PET-OMAD-S (machine-learned potential) predicts that Zn4SnSiGe2P8 [Cm, #8] has a bulk modulus of 74 GPa.
PET-MAD-S 1.6+D3(BJ) (machine-learned potential) predicts that Sr4Si3GeF4 [Pm, #6] has a bulk modulus of 64 GPa.